Computed values

[Ce(HPO4)(H2PO4)(H2O)4](aq), distorted pentagonal bipyramidal, doublet, ligand bound by 3 phosphoryl O, protonated at phosphoryl O ×3; ligand, in any protonation state: phosphate by ωB97M-V/SMD//B3LYP-D4 with no outer waters → lowest Wiberg bond order from Ce to the ligand's phosphoryl O 0.34, highest Wiberg bond order from Ce to the ligand's phosphoryl O 0.53, lowest Wiberg bond order from Ce to water 0.29, highest Wiberg bond order from Ce to water 0.31